| Crystal | Symmetry | Method | Remark | Mixing energy relative to YAlO₃ and InAlO₃ in the Imma structure [meV atom⁻¹] |
|---|---|---|---|---|
| YInAl2O6 | Imm2 | WC | doubtful: it includes the strain energy of another functional's geometry | 12.52 |